Simulation summary

hexagonal La2O3 / RS-DDH / theoretical band-gap energy: 5.8 eV [experimental value: band gap 6.0 eV (indirect, approximate)]
Nb6WPt (space group #139) / r2SCAN / enthalpy of formation: -0.2 eV/atom
BaSnZnSb2 (space group #9), Se substitutional on Sb (8-fold site), 1 in every 12 substituted / optPBE-vdW / DOS within ~0.4 eV of E_F: 0.199 states/eV per atom
NdSF(001) surface (space group #129), 20.4 Å slab / r2SCAN / CBM depth below vacuum: 5.4 eV
InAl8 (space group I4/mmm), neutral In-on-Al antisite (next to 11 Al and 1 In), 27-atom cell / vdW-DF2 (remark: doubtful) / DOS within ~0.4 eV of E_F: 0.449 states/eV per atom
Sc2SnN (space group #166) / SevenNet-l3i5 (machine-learned potential) / isotropic shear modulus μ (Hill approximation): 50.94 GPa / VRH-averaged elastic modulus E: 131.9 GPa / elastic stiffness constant C11: 185.7 GPa / elastic stiffness constant C12: 85.49 GPa / elastic stiffness constant C13: 65.80 GPa / elastic stiffness constant C33: 165.6 GPa
CdZn5SeTe5 (space group #156), neutral Cd vacancy, 48-atom cell, chemical potentials of the pure elements / MACE-MPA-0 (machine-learned potential) / formation enthalpy: 2.1 eV
tetragonal SrTiO3, Re substitutional on Ti, 1 in every 8 substituted / HSE06 / energy of substitution: 5.6 eV
Sr3Cu2Zn2As4 (space group #164) / HSE12 / DOS within ~0.4 eV of E_F: 0.004 states/eV per atom
IrB (space group #194) / r2SCAN / a: 3.484 angstrom / lattice parameter c: 3.991 angstrom
InAl3P4 (space group #115), Pb substitutional on In, 1 in every 4 substituted / LAK / theoretical largest gap near E_F: 1.242 eV / theoretical occupied-unoccupied gap: 0.000 eV
ZrIn2Al (space group #139), Ga substitutional on Al, 1 in every 9 substituted / PBEsol / DOS within ~0.4 eV of E_F: 0.348 states/eV per atom
Y2Pd3AgAl4 (space group #21), In substitutional on Pd (4-fold site), 1 in every 9 substituted / PET-MAD-S 1.6 (machine-learned potential) / energy of substitution: 0.7 eV
Nb3PdS6(11-20) surface (space group #148), 11.6 Å slab / r2SCAN / work function φ: 5.4 eV
LuAgTe2(001) surface (space group #113), 9.2 Å slab / r2SCAN+D3(BJ)-ATM+SOC (remark: doubtful: it includes the strain energy of another functional's geometry) / surface energy per unit area: 0.5 J m⁻²
ZnGeO3 (space group Pnma) / HISS / theoretical largest gap near E_F: 5.437 eV / theoretical occupied-unoccupied gap: 5.437 eV
CoCr2Te4(001) surface (space group #12), 11.6 Å slab / PBEsol / total magnetic moment per atom: 1.0 Bohr magnetons per atom
Heusler TiCo2Al(110) surface (space group #225), 4.1 Å slab / LDA / DOS within ~0.2 eV of E_F: 0.700 states/eV per atom / largest local spin magnetic moment μ_spin: 0.000 μ_B
Cs3As2Cl9 (space group #164), neutral Cs vacancy (site 2 of 2), 28-atom cell, chemical potentials of the pure elements / OFR2 (remark: doubtful: it includes the strain energy of another functional's geometry) / formation enthalpy: 4.8 eV
Ta3Al2C (space group #213), Pb substitutional on Al, 1 in every 8 substituted / HSE06 (remark: doubtful: it includes the strain energy of another functional's geometry) / energy of substitution: 2.6 eV
IrCo2AgAl4 (space group #166) / SevenNet-l3i5 (machine-learned potential) / isotropic shear modulus μ (Hill approximation): 42.72 GPa / VRH-averaged elastic modulus E: 117.6 GPa / elastic stiffness constant C11: 241.9 GPa / elastic stiffness constant C12: 143.4 GPa / elastic stiffness constant C13: 116.6 GPa / elastic stiffness constant C33: 205.9 GPa
HfZr3O8 (space group Cm), neutral Zr vacancy (site 3 of 3), 36-atom cell / PBEsol / theoretical largest gap near E_F: 3.072 eV / theoretical occupied-unoccupied gap: 0.000 eV
InGaAlP3 (space group #9) / HSE06 / theoretical largest gap near E_F: 2.296 eV / theoretical occupied-unoccupied gap: 2.296 eV
rutile HfO2 / PBEsol / enthalpy of formation: -3.6 eV/atom [experimental value: HfO2 (monoclinic, P21/c): formation enthalpy -1144.7 kJ/mol (298 K)]